Calculated properties

Q: What does r²SCAN+D3(BJ) give for BiSbS₃ [Cm, monoclinic] (remark: doubtful: it includes the strain energy of another functional's geometry)?
A: The enthalpy of formation is -0.4 eV per atom.

Q: What does rSCAN give for ordered Zr₀.₅Ti₀.₅N [P4/mmm, tetragonal] (remark: doubtful: it includes the strain energy of another functional's geometry)?
A: The enthalpy of formation is -1.9 eV per atom.

Q: What does GGA-PBE give for HfVNb₂Si₈ [Imm2, orthorhombic] (remark: doubtful: it includes the strain energy of another functional's geometry)?
A: The enthalpy of formation is -0.4 eV per atom.

Q: What does LAK give for ScTiN₂ [P4mm, tetragonal] (remark: doubtful: it includes the strain energy of another functional's geometry)?
A: The enthalpy of formation is -1.9 eV per atom.

Q: What does GGA-PBEsol give for NaLiCu₂S₂ [Immm, orthorhombic]?
A: The enthalpy of formation is -0.6 eV per atom.

Task: estimate the MACE-MPA-0 (machine-learned potential) result for Mg3STe2 [I-4m2].
Answer: enthalpy of formation -1.0 eV per atom

Q: What does PBE+D3 give for cubic rubidium hexaiodostannate?
A: The enthalpy of formation is -1.2 eV per atom.

Task: estimate the r²SCAN result for LiRhSc2 [Fm-3m].
Answer: enthalpy of formation -0.6 eV per atom

Q: What does GGA-PBEsol give for In₃Ga₃N₄As₂ [P3m1, trigonal]?
A: The enthalpy of formation is 0.0 eV per atom.

Task: estimate the DFT-LDA result for WReTe₄ [P6̄m2, hexagonal].
Answer: enthalpy of formation 0.0 eV per atom

Task: estimate the GGA-PBEsol result for SrZrS2F2 [P4mm].
Answer: enthalpy of formation -2.6 eV per atom

Task: estimate the r²SCAN+SOC result for NbTi₄N₅ [R3̄m, rhombohedral] (remark: doubtful: it includes the strain energy of another functional's geometry).
Answer: enthalpy of formation -1.8 eV per atom

Q: What does GGA-PBE give for InAlO₃ [I4/mcm, tetragonal]?
A: The enthalpy of formation is -2.1 eV per atom.

Q: What does SCAN give for MoSiC₂ [P6₃mc, hexagonal] (remark: doubtful: it includes the strain energy of another functional's geometry)?
A: The enthalpy of formation is 0.3 eV per atom.

Task: estimate the revTPSS result for ordered GaP₀.₅Sb₀.₅ [P3m1, trigonal].
Answer: enthalpy of formation -0.1 eV per atom

Task: estimate the RPBE result for ordered Hf₀.₇₅Zr₀.₂₅S₂ [P4̄2m, tetragonal] (remark: doubtful: it includes the strain energy of another functional's geometry).
Answer: enthalpy of formation -1.2 eV per atom

Task: estimate the GGA-PBE result for Ni₂Au₃Al₃ [P4mm, tetragonal] (remark: doubtful: it includes the strain energy of another functional's geometry).
Answer: enthalpy of formation -0.3 eV per atom

Task: estimate the SevenNet-0 (machine-learned potential) result for ScZrC₂ [R3̄m, rhombohedral].
Answer: enthalpy of formation -0.6 eV per atom

Q: What does DFT-LDA give for Ge₇C [P3m1, trigonal] (remark: doubtful: it includes the strain energy of another functional's geometry)?
A: The enthalpy of formation is 0.4 eV per atom.

Q: What does BLYP give for NbHg₆ [Fm3̄m, cubic] (remark: doubtful: it includes the strain energy of another functional's geometry)?
A: The enthalpy of formation is 0.1 eV per atom.

Q: What does GGA-PBE give for Cs₂VP₂ [Ibam, orthorhombic]?
A: The enthalpy of formation is -0.5 eV per atom.

Q: What does GGA-PBE give for KLiTa₂O₆ [R3, rhombohedral] (remark: doubtful: it includes the strain energy of another functional's geometry)?
A: The enthalpy of formation is -2.7 eV per atom.

Q: What does SCAN give for Sn₂TiTaO₆ [P4/mmm, tetragonal] (remark: doubtful: it includes the strain energy of another functional's geometry)?
A: The enthalpy of formation is -2.3 eV per atom.

Q: What does PBE+D3(BJ) give for MgCdAlGa₃O₈ [R3m, rhombohedral] (remark: doubtful: it includes the strain energy of another functional's geometry)?
A: The enthalpy of formation is -2.1 eV per atom.

Q: What does PBE+D3(BJ) give for TaReS₂Te₂ [P6̄m2, hexagonal]?
A: The enthalpy of formation is -0.5 eV per atom.

Task: estimate the DFT-LDA result for MoReS4 [P-6m2] (remark: doubtful: it includes the strain energy of another functional's geometry).
Answer: enthalpy of formation -0.8 eV per atom

Task: estimate the RPBE result for Nb₃Fe₃Ga₂C₂ [P4̄m2, tetragonal] (remark: doubtful: it includes the strain energy of another functional's geometry).
Answer: enthalpy of formation -0.1 eV per atom

Task: estimate the MACE-MPA-0 (machine-learned potential) result for SnZnO₂ [R3m, rhombohedral].
Answer: enthalpy of formation -1.3 eV per atom

Q: What does RPBE give for HgSiCS [P3m1, trigonal]?
A: The enthalpy of formation is 0.3 eV per atom.

Q: What does rSCAN give for Pb₂ZrTiO₆ (PZT 50/50) [Amm2, orthorhombic] (remark: doubtful: it includes the strain energy of another functional's geometry)?
A: The enthalpy of formation is -2.7 eV per atom.

Q: What does DFT-LDA give for GaB₂N₂Sb [P3m1, trigonal] (remark: doubtful: it includes the strain energy of another functional's geometry)?
A: The enthalpy of formation is 0.0 eV per atom.

Q: What does GGA-PBEsol give for LiO4I [I41/a] (remark: doubtful: it includes the strain energy of another functional's geometry)?
A: The enthalpy of formation is -0.7 eV per atom.